rhombohedral Al<sub>2</sub>Ga<sub>2</sub>InP<sub>5</sub> in R3m by DFT-PBEsol => average electron effective mass 0.38 m_e